wurtzite-type ZnO(10-10), clean surface, ligand transfer O* + SiF4 → O-SiF3* + F*, which hands F to a top Zn atom (originally bonded to 3 O), cell area 1.34 nm² / r²SCAN+rVV10 (remark: the saddle covers only a later part of the step) / interatomic F-Zn distance in the activated complex (bond made by the reaction) 2.36 angstrom / interatomic Si-O distance in the activated complex (bond made by the reaction) 1.62 angstrom / Si-F separation at the saddle point (bond broken in the reaction) 2.48 angstrom / lower bound on the imaginary frequency of the first-order saddle point 103 cm-1